First-principles data

| crystal | symmetry | case | functional | remark | isotropic ¹⁷O hyperfine coupling a [MHz] | axial ¹⁷O hyperfine coupling b (A∥ = a + 2b) [MHz] | quadrupole coupling eQVzz/h of ¹⁷O [MHz] | net spin on the atom (in its Voronoi cell) [electrons] |
|---|---|---|---|---|---|---|---|---|
| monoclinic HfO2 | P2_1/c | Ca substitutional on Hf complexed with a Sn substitutional on Hf, charge -1, spin 1/2, about C1 symmetry, nucleus: O with 1 O at 2.16 Å and 3 Hf at 2.16 to 2.18 Å, 2.16 Å from the atom with the most spin | DD-PBE0 on HSE06 geometries | this charge is never the stable one | -66.9 | -79.2 | -7.57 | 0.485 |